Calculated properties

* Mo2PtCo5 in Amm2: MACE-MPA-0 (machine-learned potential) heat of formation -0.1 eV/atom
* Pd8CuNiIn6 in I4/mmm: SevenNet-l3i5 (machine-learned potential) heat of formation -0.4 eV/atom
* ordered Hf₀.₇₅Zr₀.₂₅S₂ in R3̄m: r²SCAN+D3(BJ) heat of formation -1.9 eV/atom
* CaIrRhO₆ in P3̄1m: DFT-PBEsol heat of formation -1.3 eV/atom
* Sc₂Hf₂Pd₉Pt₃ in I4/mmm: DFT-r2SCAN heat of formation -1.0 eV/atom
* Ca4Cu4TeSSe4 in P-1: MS2 (remark: doubtful: it includes the strain energy of another functional's geometry) heat of formation -1.1 eV/atom
* Ta₅W₃N₆ in C2/m: BEEF-vdW heat of formation -0.5 eV/atom
* Nb2MnSe4 in C2/m, spins ferromagnetic: DFT-PBEsol heat of formation -0.8 eV/atom
* IrMn₂Al₃ in P4/mmm: WC (remark: doubtful: it includes the strain energy of another functional's geometry) heat of formation -0.4 eV/atom
* Nb₃WFe₂ in P4/mmm, FM spin arrangement: SCAN (remark: doubtful: it includes the strain energy of another functional's geometry) heat of formation 0.0 eV/atom
* W₂CrS₄Se₂ in P3m1: DFT-r2SCAN (remark: doubtful: it includes the strain energy of another functional's geometry) heat of formation -0.7 eV/atom
* RbHgBr3 in Pm-3m: optB88-vdW heat of formation -1.4 eV/atom
* WZrS₄ in Cmm2: HSE06+D3(BJ) (remark: doubtful: it includes the strain energy of another functional's geometry) heat of formation -1.2 eV/atom
* ErLi₂Au₃ in P4/mmm: DFT-PBEsol (remark: not the ground state; doubtful: the run may have ended in a false, metastable or unconverged electronic or spin state) heat of formation -0.6 eV/atom
* Mg₃HfRh₈ in P3m1: rev-vdW-DF2 (remark: doubtful: it includes the strain energy of another functional's geometry) heat of formation -0.4 eV/atom
* Ba₃SnS₄ in P4/mmm: BEEF-vdW heat of formation -1.8 eV/atom
* Rh₄Ni in R3̄m: BEEF-vdW (remark: doubtful: it includes the strain energy of another functional's geometry) heat of formation 0.1 eV/atom
* MgZn₃S₃Te in P3m1: DFT (LDA) (remark: doubtful: it includes the strain energy of another functional's geometry) heat of formation -0.8 eV/atom
* Sn2W2S3Se5 in P3m1: SevenNet-l3i5 (machine-learned potential) (remark: doubtful: it includes the strain energy of another functional's geometry) heat of formation -0.3 eV/atom
* Sc₃Zn₄Si₄ in Immm: DFT-PBEsol heat of formation -0.4 eV/atom
* CaPdGa₂Ge in I4mm: GAM heat of formation -0.4 eV/atom
* La₅Ag₄Sn in P4/mmm: LAK (remark: doubtful: it includes the strain energy of another functional's geometry) heat of formation -0.3 eV/atom
* CdZnSnSe4 in I-4: DFT-PBEsol heat of formation -0.5 eV/atom
* MnFeSi2 in P4/mmm: RPA@PBEsol (remark: doubtful: it includes the strain energy of another functional's geometry) heat of formation -0.3 eV/atom
* Ba₂BiSb₃O₈ in Cm: PBEsol+D3 (remark: doubtful: it includes the strain energy of another functional's geometry) heat of formation -1.8 eV/atom
* Pb₃TeSeI₂ in Cm: SevenNet-0 (machine-learned potential) heat of formation -0.6 eV/atom
* BeCu₂F₄ in I4̄2m: SCAN heat of formation -2.0 eV/atom
* In₂AlGaS₄ in P1: DFT-PBEsol heat of formation -0.7 eV/atom
* Ta3NbMo2 in I4/mmm, I4/mmm order with 56% unlike pairs: WC (remark: doubtful: it includes the strain energy of another functional's geometry) heat of formation -0.1 eV/atom
* YCrNi₆ in P4/mmm: DFT (LDA) heat of formation -0.1 eV/atom
* Pt₃Ni₃Ge₄ in Cm: BLYP (remark: doubtful: it includes the strain energy of another functional's geometry) heat of formation -0.1 eV/atom
* SrRh₂O₆ in P3̄1m: SCAN (remark: doubtful: it includes the strain energy of another functional's geometry) heat of formation -1.4 eV/atom